First-principles data

gas-phase dissociative ionization e⁻ + MnCp(CO)(N2) → MnCp(CO)⁺ + N2 + 2 e⁻ by r²SCAN-D4//ωB97X-D3(BJ) (remark: not checked against measurements; a ground state's spin is unsure) → thermochemical threshold energy at 0 K 7.22 eV
entrance-channel complex of gas-phase protonolysis, Ta(N(CH3)2)5 + CH3OH → Ta(N(CH3)2)4(CH3O) + HN(CH3)2, singlet by r²SCAN-D4//ωB97X-D3(BJ) (remark: not checked against measurements) → enthalpy at 298 K relative to the separated reactants -32.2 kJ/mol
Al substituted for Si at the (101) twin boundary in TiSi2 (C54 structure), 1.24 solute atoms per nm², with a the shortest axis and c the longest by PBEsol + Landauer transport (remark: the same calculation in r2SCAN missed its lab check on pure metals' clean boundaries; may not be converged) → specific resistance added to the clean boundary's -0.004 fΩ m², specific resistance 0.966 fΩ m², mean electron reflection probability 38.3 %, Landauer conductance per area 0.3965 ×10¹⁵ S/m²
rutile stannic oxide (space group P4_2/mnm), Os at the Sn position (Os_Sn), charge +3, spin 1/2, about D2h symmetry, nucleus: Sn with 6 O at 2.05 to 2.12 Å, 5.87 Å from the atom with the most spin, mean of 4 alike by r²SCAN on HSE06 geometries → net spin on the atom (in its Voronoi cell) 0.001 electrons
tetragonal germanium oxide, Ni at the Ge position (Ni_Ge), net spin 1 μB at charge -1 and 2 μB at charge -2 by HISS (remark: such values missed their lab check) → emission width at 0 K (electron capture at charge -1) 0.73 eV, emission width at 0 K (hole capture at charge -2) 0.67 eV
reaction Ni(CH2CHCH2)(Cp)* → Ni(CH2CHCH)(Cp)* + H* on Al/Ni-terminated NiAl(110) precovered with 4.3 C2H5 per nm², 0.94 nm² cell by RPBE//rev-vdW-DF2 (remark: the layer rearranges into a higher form than its reference, and a lower one may exist; the reactant is unbound in this method, so this means little) → activation barrier from the adsorbed reactant 2.05 eV
amorphous Ga-Zn oxide (Ga:Zn = 1:1), O atom (bonded to 3 Ga and 1 Zn; to 3 Ga without the defect; 2.82 Å from the defect) at interstitial H (charge -1; as H on metal; nearest metals Zn at 1.6 Å, Zn at 2.2 Å, Zn at 2.4 Å, Zn at 2.8 Å and Ga at 2.8 Å) by DFT (r2SCAN) (remark: such values missed their lab check; a learned potential made the glass; usually not the lowest form at this charge; includes a lasting rearrangement of the glass) → quadrupole coupling C_Q of ¹⁷O 2.99 MHz, field-gradient asymmetry η 0.87
Ti2AlN (space group P6_3/mmc), MAX-phase structure, in tension along [0001], other stresses relaxed by RPBE (remark: not checked against measurements) → engineering tensile strain at the peak stress 20 %
Ca:HfO2, tetragonal P42/nmc, 3.12% cation-site substitution with 1.56% compensating and 3.12% additional uncompensated O-site vacancies, stress-free, one quasi-random Hf31CaO61 cell by r²SCAN+rVV10 (remark: this method missed its lab check; the tetragonal cell is distorted, and is tetragonal only on average) → mean static permittivity (at fixed strain) 36.2, lowest principal static permittivity (at fixed strain) 19.7, middle principal static permittivity (at fixed strain) 36.3, highest principal static permittivity (at fixed strain) 52.7
unsupported (010) nanosheet comprising 5 cationic layers of antipolar Pbca-ZrO2, indexed on a 10.1 × 5.3 × 5.1 Å cell, bare by r²SCAN+rVV10 (remark: not checked against measurements; it may have no barrier to the lower form; only metastable) → surface energy (mean of both faces) 1.98 J/m2, energy relative to the bulk monoclinic (P21/c) phase 652.9 meV per cation, energy above the lowest structure found for this film 56 meV per cation, magnitude of the difference between its faces' vacuum levels 0.00 eV
gas-phase dissociative ionization TeH(hmds) + e⁻ → TeH + hmds⁺ (rearranged) + 2 e⁻, hmds: bis(trimethylsilyl)amido by ωB97M-V//ωB97X-D3(BJ) (remark: not checked against measurements) → thermochemical threshold energy at 0 K 7.84 eV
amorphous La2Hf2O7, one H2O molecule, at one cell's lowest site, centred 2.39 Å from the nearest atom of the undisturbed glass, closest contact H to O 1.41 Å by r²SCAN on r²SCAN+rVV10 geometries (remark: not checked against measurements; a learned potential made the glass; for the intact gas, which may also react with the glass; a lower site may be missing) → solution energy (from the free gas, negative if bound) -0.30 eV
hydroxylated wurtzite ZnO(0001), with 5.6 bridging OH per nm², surface Zn atom (bonded to 4 O; 1.3 Å below the adsorbate-free surface's top heavy atom) beside the adsorbed product of the step O-Sn(OMe)3* + H2O → O-Sn(OH)(OMe)2* + MeOH (earlier: Sn(OMe)4 monomer binds at O-H and loses OMe as MeOH), coverage 0.92 per nm² by r²SCAN on r²SCAN+rVV10 geometries (remark: the slab has an unscreened polarization field; the product may have lower forms) → Bader charge of Zn (ground state) 1.29 e, Bader charge of Zn (with the core hole, counting its charge) 1.85 e
an O vacancy with added H near the interface of amorphous HfO2 on amorphous InGaZnO4, 0.8 Å into the amorphous InGaZnO4 from interface 1 by HISS (remark: one site in one model; one charge is only metastable; the passivant doesn't stay bonded at the defect; includes a wider rearrangement of the stack; the same calculation in HSE06 missed its lab check) → transition level above valence band of amorphous InGaZnO4 (+3/+2) 6.19 eV
elemental silver (Ag) (space group Fm-3m), vacancy-assisted Ru migration, on Ag's site, paired with a vacancy of Ag by PBEsol on r²SCAN geometries (remark: not checked against measurements) → migration barrier (in all three dimensions) 1.41 eV, top of the highest hop in which the guest moves (above the lowest guest-vacancy pair) 1.41 eV, solute-vacancy binding energy (positive if they attract) 0.04 eV
In-Ga-O in the amorphous phase (In:Ga at. ratio 1:2), Ga atom (bonded to 4 O; 3.67 Å from the defect) at an O vacancy holding one H (charge -1; as H on metal; the missing O was bonded to 3 Ga; nearest metals Ga at 2.0 Å, Ga at 2.0 Å, Ga at 2.6 Å, In at 3.2 Å and Ga at 3.3 Å) by DFT (r2SCAN) (remark: not checked against measurements; a learned potential made the glass; metals trap two of the electrons, and in HSE06 such forms are almost never as stable as charge +1; without the cell's charged background, about 0.2 eV higher per unit of positive charge; with the core hole its sign may differ) → initial-state Ga 1s binding-energy shift (relative to its element's mean in the defect-free film) -0.06 eV, initial-state Ga 1s binding-energy shift (relative to the same atom without the defect) -0.10 eV
tetragonal (P42/nmc) ZrO2 with Ca on 3.12% of the cation sites and W on 3.12% of the cation sites, stress-free, one quasi-random Zr30CaWO64 cell by r²SCAN+rVV10 → effective coordination number of Ca 7.7, mean bond length of Ca 2.344 Å, effective coordination number of Zr 6.6, mean bond length of Zr 2.152 Å, effective coordination number of W 4.1, mean bond length of W 1.824 Å
α-cristobalite SiO2(101) with a single-silanol density of 4.9 nm⁻², reaction O-Zr(C5H5)(OH)2* + H2O → O-Zr(OH)3* + CpH (co-reactant's ligand exchange; following O-H* + ZrCp(NMe2)3 → O-Zr(C5H5)(NMe2)2* + HNMe2 and then O-Zr(C5H5)(NMe2)2* + H2O → O-Zr(C5H5)(NMe2)(OH)* + HNMe2 and then O-Zr(C5H5)(NMe2)(OH)* + H2O → O-Zr(C5H5)(OH)2* + HNMe2; the grafted Zr is bonded to one O of the surface), 1.63 nm² cell by transition-state theory on HSE06-D3(BJ)//r²SCAN+rVV10 with a ωB97M-V cluster correction (remark: r2SCAN+rVV10 missed its lab check on barriers; a higher saddle may lie on the way; a lower path may exist) → log10 of the rate of crossing the barrier in s⁻¹ (from the gas at 1 Torr, per free site, 100 °C) -3.8, log10 of the rate of crossing the barrier in s⁻¹ (from the gas at 1 Torr, per free site, 200 °C) -2.6, log10 of the rate of crossing the barrier in s⁻¹ (from the gas at 1 Torr, per free site, 300 °C) -1.8, log10 of the rate of crossing the barrier in s⁻¹ (from the gas at 1 Torr, per free site, 400 °C) -1.2, log10 of the rate constant of crossing the barrier in s⁻¹ (from the adsorbed state, 100 °C) -2.0, log10 of the rate constant of crossing the barrier in s⁻¹ (from the adsorbed state, 200 °C) 1.2
interstitial H near the interface of Al2SiO5 on GaN(0001), 0.3 Å into the GaN from interface 2, the N face, (000-1), of GaN against Al2SiO5, bonded to 1 N at charge +1, bonded to 1 Si at charge -1 by hybrid DFT (HSE06) (remark: one site in one model; this method missed its lab check) → transition level above valence band of GaN (+1/-1) 3.09 eV, transition level below conduction band of GaN (+1/-1) 0.12 eV, transition level above valence band of amorphous Al2SiO5 (+1/-1) 4.04 eV, transition level below conduction band of amorphous Al2SiO5 (+1/-1) 1.68 eV
OH/H-terminated Ge(100)-(2×1) (one of each per dimer, all OH on the same side of the dimer row), Cl atom (in Cl3Zr; bonded to Zr; one of 3 alike) of reacted ZrCl4 (split into Cl3HOZr (with OH from the slab, on O) and Cl (on Ge)), coverage 0.78 per nm² by r²SCAN ΔSCF on r²SCAN+rVV10 geometries (remark: its lab check passed, but had no case like this; other products may be lower) → core-level Cl 2p3/2 binding energy (from the vacuum level of the adsorbate-free surface, calibrated to one measured line) 203.54 eV
product complex of the gas-phase abstraction Ti(N(CH3)2)2Cl2 + NH2 → Ti(CH3NCH2)(N(CH3)2)Cl2 + NH3, doublet by PBE0-D3(BJ)//ωB97X-D3(BJ) (remark: not checked against measurements) → enthalpy at 298 K relative to the separated reactants -151.9 kJ/mol
Si0.5Ge0.5(100) passivated with OH on the Si end and H on the Ge end of every dimer, switching sides from one dimer to the next in the row, C atom (in C5H2F6O2; bonded to O and 2 C) of reacted hexafluoroacetylacetone (enol) (inserted into a surface Ge-Si bond), coverage 0.82 per nm² by r²SCAN on r²SCAN+rVV10 geometries (remark: one random arrangement of the alloy; other products may be lower) → Bader charge of C (ground state) 0.46 e
aqueous NbO(OH)2-ONbO(OH)2 + H3PO4 reaction (Nb–O cleavage, Nb2O5 cluster model), 3 further explicit waters, etchant at 1 mol/L, a path on which the metal first binds the new group by PBE0-D3(BJ)/SMD//B3LYP-D4 (remark: this method missed its lab check; the change with temperature is unreliable; the metal has fewer neighbors than in many solids, so may react far more easily than its film; the metal may hold too few waters; ωB97M-V's barriers on metals are below measured ones; forms with a further bridge, which can be much lower, were left out) → log10 of the Eyring rate per bond in s⁻¹ (80 °C, 1 mol/L of etchant) 8.2, log10 of the Eyring rate per bond in s⁻¹ (160 °C, 1 mol/L of etchant) 8.9
TiN (100) (bare starting surface, added oxygen coverage 8.4 nm⁻²), recoil ejection of TiO4 from the surface, kick along the outward normal to the group TiO4 as a whole with ligands that it shared with its neighbours, which has 1 Ti-N and 4 O-Ti bonds to the surface and whose Ti lies 0.25 Å below the highest atom, 0.71 nm² cell at 0 K by r²SCAN molecular dynamics (remark: not checked against measurements) → outward kinetic energy left to the TiO4 once it has escaped (estimated after a recoil of 29.64 eV) 0.47 eV, outward kinetic energy left to the TiO4 once it has escaped (estimated after a recoil of 31.27 eV) 2.87 eV
a single Mn adatom on Au(111) under 1.5% of biaxial tension by DFT (PBEsol) (remark: not checked against measurements) → hopping diffusion barrier in the easiest direction 0.071 eV, barrier for exchange with a surface atom 0.598 eV
bare Al(100) following sulfur adsorption, 0.8 × 10¹⁴ cm⁻² S added, reaction 1/2 S2(g) → S(surface), 1.27 nm² cell by RPBE//r²SCAN+rVV10 (remark: r2SCAN+rVV10 missed its lab check) → mean reaction energy (from zero up to this coverage) -2.06 eV
the aqueous cleavage of the Ge-O bond of Ge(OH)F2-OSiH3 (a cluster model of SiGe's oxide) by H2O2 (keeping its O-O bond), 3 further explicit waters, etchant at 1 mol/L, associative path by ωB97M-V/SMD//B3LYP-D4 (remark: this method missed its lab check) → electronic energy of the fourth transition state relative to the separated reactants (H transfer) -42.8 kJ/mol, electronic energy of the fourth intermediate relative to the separated reactants (adduct) -55.2 kJ/mol, electronic energy of the fifth transition state relative to the separated reactants (Ge-O breaks) -35.2 kJ/mol, electronic energy of the product complex relative to the separated reactants -48.5 kJ/mol
hydroxylated (-111) surface of monoclinic HfO2 with 2.3 terminal and 2.3 bridging OH groups per nm², Ti atom (bonded to 4 I, and to O of the surface) of intact adsorbed TiI4, coverage 0.76 per nm² by r²SCAN ΔSCF on r²SCAN+rVV10 geometries (remark: not checked against measurements; a bond of the surface opens; less sure, as electrons probably drifted into a level that the hole pulls down; less sure for a transition metal in a compound) → core-level Ti 2p3/2 binding-energy shift (relative to Ti bonded to 4 I in gaseous titanium tetraiodide) -0.93 eV, final-state (screening) part of the Ti 2p3/2 shift (relative to Ti bonded to 4 I in gaseous titanium tetraiodide) -1.00 eV
2H-tungsten disulphide, Nb at the W position next to a W vacancy (Nb_W–V_W), 2H polytype, at the measured lattice, charge -1, atom: W with 6 S at 2.39 to 2.40 Å, 3.2 Å from the defect by HSE06 ΔSCF on r²SCAN geometries (remark: such values missed their lab check, which had only other elements) → core-level W 4f binding-energy shift (relative to the perfect crystal) -0.46 eV
AuAl (space group P2_1/m), N at a vacancy of Au near Au on Al's site, replacing one 2e Al atom whose nearest neighbor is Au at 2.61 Å, cell with β = 92° by DFT (PBEsol) (remark: not checked against measurements; may depend on the cell's size) → formation energy relative to that of interstitial N next to a vacancy of Al, vacancy on the 2e Al site whose nearest neighbor is Au at 2.61 Å -1.15 eV
H-covered InN(0001), reaction Ga(C2H5)3(g) + H* → Ga(C2H5)2* + C2H6(g) (exchange with a surface group; the molecule's C atom bonds to the surface group's H atom, and the rest of the molecule stays on the surface) at a surface In atom, H on three top atoms in four, 1.30 nm² cell by r²SCAN+rVV10 → C-H distance at the transition state (a bond that the reaction forms) 1.68 Å, Ga-C distance at the transition state (a bond that the reaction breaks) 2.17 Å, In-H distance at the transition state (a bond that the reaction breaks) 2.20 Å, lower bound on the transition state's imaginary frequency 1035 cm-1
bilayer of H-MoSTe (S-Mo-Te from the bottom) in AbA BaB stacking, sites lettered from the bottom, anions in capitals by HSE06-D3(BJ) on r²SCAN+rVV10 geometries (remark: not checked against measurements; rough, as the gap is nearly or fully closed) → electrostatic potential step (vacuum above minus below) 2996.9 mV